First-principles data

Q: What does r²SCAN+rVV10 give for the reaction Si-H* + CoCp(CO)2 → Si-Co(CO)2* + CpH (ligand exchange on a hydrogen-ended surface) on Si(100)-(2×1)-H with singly H-terminated dimer atoms (in-plane supercell area 1.18 nm²)?
A: The ZPE shift of the initial-state adsorption energy (before reaction) is 0.01 eV and the ΔE_ZPE of the overall reaction, from separated reactants to separated products is 0.01 eV.